Simulation summary

At the PBEsol level, AgNiRu2 [P4mm, no. 99] shows a compression modulus of 213 GPa.

At the HSE06 level, Sb2ScV2Zr [I4mm, no. 107] shows a compression modulus of 129 GPa.

At the HSE06 level, FePdRe [P3m1, no. 156] (remark: not the ground state; doubtful) shows a compression modulus of 275 GPa.

According to PET-OMat-S (machine-learned potential), LaY [P-6m2, no. 187] has a compression modulus of 30 GPa.

According to PET-OMat-S (machine-learned potential), AgCu2Sn [P4mm] has a compression modulus of 83 GPa.

At the PET-OMat-S (machine-learned potential) level, In2MgN4Sn [I-42m, no. 121] shows a compression modulus of 118 GPa.

According to MACE-MPA-0 (machine-learned potential), ZrIrGe [P-6m2] has a compression modulus of 168 GPa.

According to r²SCAN, Ni3Sc5 [P4/mmm, no. 123] has a compression modulus of 84 GPa.

According to r²SCAN, InBi [F-43m] has a compression modulus of 36 GPa.

At the PET-OMat-S (machine-learned potential) level, InRu3Ti4 [P4/mmm, no. 123] shows a compression modulus of 165 GPa.

According to PET-OMat-S (machine-learned potential), TaNi [P21/m] has a compression modulus of 201 GPa.

At the PET-OMAD-S (machine-learned potential) level, CGa2LaMo2 [P4/mmm, no. 123] shows a compression modulus of 145 GPa.

According to SevenNet-0 (machine-learned potential), AlAsB2P2 [Imm2, no. 44] has a compression modulus of 105 GPa.

According to PET-MAD-S 1.6+D3(BJ) (machine-learned potential), Bi2F12Mg [P-1, no. 2] has a compression modulus of 25 GPa.

According to PBEsol, CaLaPdGa [F-43m] has a compression modulus of 61 GPa.

According to PET-OMat-S+D3(BJ) (machine-learned potential), BaCsSb [P4/nmm, no. 129] has a compression modulus of 13 GPa.

At the MACE-MPA-0 (machine-learned potential) level, Ca3CdO4 [Pm-3m, no. 221] shows a compression modulus of 104 GPa.

At the PBEsol level, LiNbO6Te [R3, no. 146] shows a compression modulus of 111 GPa.

According to PET-OMAD-S (machine-learned potential), GaLiPdTi [F-43m, no. 216] has a compression modulus of 120 GPa.

At the PBEsol level, CaP2 [P2_1/m, no. 11] shows a compression modulus of 57 GPa.

According to PET-OMAD-S (machine-learned potential), Ca2O8SeW [I-4, no. 82] has a compression modulus of 85 GPa.

According to PET-MAD-S 1.6 (machine-learned potential), Ag3AuSe2 [R32, no. 155] has a compression modulus of 50 GPa.

Experimentally, SeSr (Fm-3m) has a bulk modulus of 43 GPa (NaCl type, mean cation polyhedral modulus, equals crystal's by symmetry). According to LDA, NaCl-type SeSr has a compression modulus of 50 GPa.

At the HSEsol level, HfLu2MgO6 [R-3, no. 148] shows a compression modulus of 121 GPa.